DFT results

[PBE] TiAl3C3 (titanium aluminum carbide) [P63/mmc]: a-axis lattice constant = 3.310 Å, cell length c = 16.34 Å
[PBEsol] ordered SrZr0.5Ti0.5O3 [I4/m], neutral oxygen vacancy (VO) (6-fold site), calculated in a cell of 30 atoms: mean outward NN displacement Δr around the defect = 0.060 Å, greatest distance moved by any host atom = 0.066 Å
[MEAM (force field)] L10 iron palladium (110) surface, slab thickness = 11.5 Å: specific surface energy = 2.06 J m⁻²
[HSE06] Al2PAs [R3m], (11-20) surface, 13.9 Å film: calculated minimum vertical band gap = 1.989 eV